Simulation summary

a cubic InP(100)/cubic InAs(100) junction, lattice match 4 was studied in r2SCAN+rVV10 with HSE06 band edges, where its valence band discontinuity ΔE_v (positive if higher in InP) equals -0.38 eV. Within r2SCAN+rVV10 with dielectric-dependent hybrid r2SCAN band edges, a tetragonal Ga₂AsP(112) [zincblende (110)]/tetragonal ZnGeP₂(110) junction, lattice match 3 (remark: not checked against measurements) is found to have a valence band discontinuity ΔE_v (positive if higher in Ga₂AsP) of 0.18 eV and a conduction band discontinuity ΔE_c (positive if higher in Ga₂AsP) of 0.15 eV. R-3m Th3N4(0001) on Pmc21 ScAlN2(010) [wurtzite (10-10)] was studied in r2SCAN+rVV10 with HSE06 band edges, where its valence band discontinuity ΔE_v (positive if higher in Th₃N₄) equals 0.61 eV and its conduction band discontinuity ΔE_c (positive if higher in Th₃N₄) equals -1.37 eV. Within r2SCAN+rVV10 with HSE06 band edges, R-3m Ca2AsI(0001) on P63mc CdSe(0001)A is found to have a valence band discontinuity ΔE_v (positive if higher in Ca₂AsI) of 1.59 eV and a conduction band discontinuity ΔE_c (positive if higher in Ca₂AsI) of 2.24 eV. Within r2SCAN+rVV10 with HSE06 band edges, an orthorhombic SiSe₂(100)/hexagonal WSe₂(0001) junction is found to have a valence band discontinuity ΔE_v (positive if higher in SiSe₂) of -1.11 eV and a conduction band discontinuity ΔE_c (positive if higher in SiSe₂) of 0.13 eV. Within r2SCAN+rVV10 with dielectric-dependent hybrid r2SCAN band edges, a B3 BeTe(110)/tetragonal ZnSnAs₂(110) junction, lattice match 4 (remark: this method missed its lab check) is found to have a valence band discontinuity ΔE_v (positive if higher in BeTe) of -0.69 eV and a conduction band discontinuity ΔE_c (positive if higher in BeTe) of 1.41 eV. a hexagonal WS₂(0001)/tetragonal ScVO₄(101) junction was studied in r2SCAN+rVV10 with HSE06 band edges, where its valence band discontinuity ΔE_v (positive if higher in WS₂) equals 1.76 eV and its conduction band discontinuity ΔE_c (positive if higher in WS₂) equals -0.88 eV. a layered hexagonal MgMoN₂(101̄0)/orthorhombic InGaN₂(100) [wurtzite (11-20)] junction was studied in r2SCAN+rVV10 with HSE06 band edges, where its valence band discontinuity ΔE_v (positive if higher in MgMoN₂) equals 1.47 eV and its conduction band discontinuity ΔE_c (positive if higher in MgMoN₂) equals 1.16 eV. Within HSE06 hybrid DFT, a tetragonal AlGaAs₂(112) [zincblende (110)]/tetragonal CuAlSe₂(110) junction, lattice match 2 (remark: not checked against measurements) is found to have a valence band discontinuity ΔE_v (positive if higher in AlGaAs₂) of 0.43 eV and a conduction band discontinuity ΔE_c (positive if higher in AlGaAs₂) of -0.12 eV. Within r2SCAN+rVV10 with HSE06 band edges, a PuBr3-type DyCl₃(001)/marcasite-type OsSb₂(010) junction (remark: 4f levels left out) is found to have a valence band discontinuity ΔE_v (positive if higher in DyCl₃) of -2.81 eV and a conduction band discontinuity ΔE_c (positive if higher in DyCl₃) of 1.09 eV. Within r2SCAN+rVV10 with HSE06 band edges, a hexagonal GaN(101̄0)/hexagonal BeO(0001)A junction is found to have a valence band discontinuity ΔE_v (positive if higher in GaN) of 1.93 eV and a conduction band discontinuity ΔE_c (positive if higher in GaN) of -4.47 eV. P42/nmc ZrO2(100) on Fm-3m Mg2Ge(110) was studied in r2SCAN+rVV10 with HSE06 band edges, where its valence band discontinuity ΔE_v (positive if higher in ZrO₂) equals -4.61 eV and its conduction band discontinuity ΔE_c (positive if higher in ZrO₂) equals 0.66 eV. Within r2SCAN+rVV10 with HSE06 band edges, 6H SiC(10-10) on Pnma CaSc2O4(101) is found to have a valence band discontinuity ΔE_v (positive if higher in SiC) of 2.13 eV and a conduction band discontinuity ΔE_c (positive if higher in SiC) of -0.15 eV. Within r2SCAN+rVV10 with HSE06 band edges, I4/mmm SrO2(001) on Pm-3m Ca3SnO(100) is found to have a valence band discontinuity ΔE_v (positive if higher in SrO₂) of -4.44 eV and a conduction band discontinuity ΔE_c (positive if higher in SrO₂) of 0.03 eV. a tetragonal Ca₂ZnN₂(001)/orthorhombic GeS(001) junction was studied in r2SCAN+rVV10 with HSE06 band edges, where its valence band discontinuity ΔE_v (positive if higher in Ca₂ZnN₂) equals 0.12 eV and its conduction band discontinuity ΔE_c (positive if higher in Ca₂ZnN₂) equals 0.03 eV. Within r2SCAN+rVV10 with HSE06 band edges, a monoclinic LuNbO₄(221̄)/rhombohedral Ca₂PI(0001) junction is found to have a valence band discontinuity ΔE_v (positive if higher in LuNbO₄) of -2.87 eV and a conduction band discontinuity ΔE_c (positive if higher in LuNbO₄) of 0.01 eV.